As measured, LaCuS2 (monoclinic, P21/c) has a density of 5.3 g/cm³ (single crystal, X-ray density). Calculations on LaCuS2 in R-3m with r²SCAN+rVV10 yield a mass per unit volume of 3.79 g/cm³, a formation energy with respect to competing phases of 212 meV atom⁻¹ and a cohesive energy of 5.13 eV/atom. With r²SCAN+rVV10, we obtain for LaNi2Ge2 in I4/mmm a mass per unit volume of 7.79 g/cm³, a formation energy with respect to competing phases of -26 meV atom⁻¹, a cohesive energy of 5.15 eV/atom and a total density of states (TDOS) at EF of 0.78 per eV per atom.